Formula; Case; Method; Remark; Result
tetragonal (P42/nmc) ZrO2 with Y on 6.25% of the cation sites and Cl on 3.12% of the anion sites; stress-free, one quasi-random Zr30Y2O62Cl2 cell; r2SCAN+rVV10; -; crystal volume per cation-sublattice site 34.90 Å³
interstitial H near the polar-face SiO2/4H-SiC interfaces, model 3; 0.1 Å into the amorphous SiO2 from interface 2, the C face, (000-1), of 4H-SiC against SiO2, bonded to 1 C at charge +1, bonded to 1 Si at charge -1; HSE06; "one site in one model; a metastable level; its depth differs with its charge; this method missed its lab check"; "thermodynamic transition level ε(0/-1) relative to the 4H-SiC valence band maximum 1.52 eV; E_C − ε(0/-1) of 4H-SiC 1.61 eV; Fermi level above the amorphous SiO2 VBM at which charge states 0 and -1 have equal formation energy 4.16 eV; (0/-1) charge transition level below the CBM of amorphous SiO2 3.32 eV"